{"compound": "V_O with added H near the a-Al2O3/a-In3GaZn2O8 interface", "system": "within non-crystalline Al2O3, 5.2 Å from interface no. 1", "method": "HISS", "remark": "one site in one model; not checked against measurements", "binding energy (positive if bound) relative to a free H atom (charge +1 before and after) [eV]": 3.99}
{"compound": "W_In-H complex near the a-HfO2/a-In3GaZn2O8 interface", "system": "within non-crystalline In3GaZn2O8, 3.0 Å from interface no. 1", "method": "HISS", "remark": "one site in one model; not checked against measurements", "binding energy (positive if bound) relative to a free H atom (charge +2 before and after) [eV]": 1.76, "binding energy (positive if bound) relative to a free H atom (Fermi level at the CBM of amorphous In3GaZn2O8) [eV]": 2.31}
{"compound": "Sn_Ga-H complex near the a-Al2O3/a-InGaZnO4 interface", "system": "within non-crystalline InGaZnO4, 2.5 Å from interface no. 1", "method": "DFT (r2SCAN)", "remark": "one site in one model; includes a wider rearrangement of the stack; not checked against measurements", "binding energy (positive if bound) relative to a free H atom (Fermi level at the VBM of amorphous InGaZnO4) [eV]": 4.62, "binding energy (positive if bound) relative to a free H atom (Fermi level at mid-gap of amorphous InGaZnO4) [eV]": 3.86, "binding energy (positive if bound) relative to a free H atom (Fermi level at the CBM of amorphous InGaZnO4) [eV]": 3.11}
{"compound": "regular C-C bond with added H near the interface of SiO2 on the polar faces of 4H-SiC (model 4)", "system": "interface 1 (SiO2 on the silicon face, (0001), of 4H-SiC), 1.1 Å into the 4H-SiC", "method": "hybrid DFT (HSE06)", "remark": "one site in one model; the passivant doesn't stay bonded at the defect; not checked against measurements", "binding energy (positive if bound) relative to a free H atom (Fermi level at mid-gap of 4H-SiC) [eV]": 1.55}
{"compound": "an O vacancy with added H near the interface of orthorhombic Hf0.5Zr0.5O2(100) on amorphous SiO2", "system": "0.3 Å into the orthorhombic Hf0.5Zr0.5O2 from interface 1", "method": "DFT (r2SCAN)", "remark": "one site in one model; includes a wider rearrangement of the stack; not checked against measurements", "binding energy (positive if bound) relative to a free H atom (charge -1 before and after) [eV]": 3.20, "binding energy (positive if bound) relative to a free H atom (Fermi level at the CBM of orthorhombic Hf0.5Zr0.5O2) [eV]": 3.02}
{"compound": "near-interface Ge2O≡Ge• center with added H in SiO2/Ge(001)", "system": "at a depth of 0.6 Å in the Ge from interface 1", "method": "HISS", "remark": "one site in one model; a lower structure may be missing; not checked against measurements", "binding energy (positive if bound) relative to a free H atom (charge 0 before and after) [eV]": 3.25, "binding energy (positive if bound) relative to a free H atom (Fermi level at the VBM of Ge) [eV]": 2.98, "binding energy (positive if bound) relative to a free H atom (Fermi level at mid-gap of Ge) [eV]": 3.09, "binding energy (positive if bound) relative to a free H atom (Fermi level at the CBM of Ge) [eV]": 2.62}
{"compound": "V_O with added H near the a-Al2O3/a-InGa3Zn2O8 interface", "system": "within non-crystalline InGa3Zn2O8, 1.1 Å from interface no. 1", "method": "DFT (r2SCAN)", "remark": "one site in one model; a lower structure may be missing; the passivant doesn't stay bonded at the defect; includes a wider rearrangement of the stack; not checked against measurements", "binding energy (positive if bound) relative to a free H atom (charge +2 before and after) [eV]": 1.78}
{"compound": "Sn_In + H near the a-Al2O3/bixbyite-In2O3(001) interface", "system": "depth into In2O3 (bixbyite) from interface 1: 0.9 Å", "method": "hybrid DFT (HSE06)", "remark": "one site in one model; not checked against measurements", "binding energy (positive if bound) relative to a free H atom (Fermi level at the VBM of bixbyite In2O3) [eV]": 5.13, "binding energy (positive if bound) relative to a free H atom (Fermi level at mid-gap of bixbyite In2O3) [eV]": 3.83, "binding energy (positive if bound) relative to a free H atom (Fermi level at the CBM of bixbyite In2O3) [eV]": 2.53}
{"compound": "O dangling bond (backed by one Si) with added H near the interface of SiO2 on Si(001) (model 3)", "system": "within non-crystalline SiO2, 5.4 Å from interface no. 1", "method": "HISS", "remark": "one site in one model; a lower structure may be missing; the same calculation in HSE06 missed its lab check", "binding energy (positive if bound) relative to a free H atom (charge 0 before and after) [eV]": 5.45, "binding energy (positive if bound) relative to a free H atom (Fermi level at the VBM of Si) [eV]": 5.45, "binding energy (positive if bound) relative to a free H atom (Fermi level at mid-gap of Si) [eV]": 4.92, "binding energy (positive if bound) relative to a free H atom (Fermi level at the CBM of Si) [eV]": 4.22}
{"compound": "near-interface O dangling-bond defect (O bonded to two Al) with additional H in a-Al2O3/monolayer MoS2", "system": "within non-crystalline Al2O3, 2.1 Å from interface no. 2", "method": "r2SCAN+rVV10", "remark": "one site in one model; a lower structure may be missing; not checked against measurements", "binding energy (positive if bound) relative to a free H atom (Fermi level at the VBM of monolayer MoS2) [eV]": 5.31, "binding energy (positive if bound) relative to a free H atom (Fermi level at mid-gap of monolayer MoS2) [eV]": 4.44, "binding energy (positive if bound) relative to a free H atom (Fermi level at the CBM of monolayer MoS2) [eV]": 3.58}
{"compound": "a Si dangling bond (backed by three N) with added H near the interface of SiO2 on Si3N4 (model 2)", "system": "2.3 Å into the amorphous Si3N4 from interface 1", "method": "HISS", "remark": "one site in one model; a lower structure may be missing; not checked against measurements", "binding energy (positive if bound) relative to a free H atom (charge 0 before and after) [eV]": 4.13, "binding energy (positive if bound) relative to a free H atom (Fermi level at the VBM of amorphous Si3N4) [eV]": 2.31, "binding energy (positive if bound) relative to a free H atom (Fermi level at mid-gap of amorphous Si3N4) [eV]": 4.13, "binding energy (positive if bound) relative to a free H atom (Fermi level at the CBM of amorphous Si3N4) [eV]": 2.19}
{"compound": "O vacancy with added H near the amorphous SiO2/amorphous InGaZnO4 interface (model 2)", "system": "within non-crystalline InGaZnO4, 2.1 Å from interface no. 2", "method": "hybrid DFT (HSE06)", "remark": "one site in one model; not checked against measurements", "binding energy (positive if bound) relative to a free H atom (charge +1 before and after) [eV]": 3.21}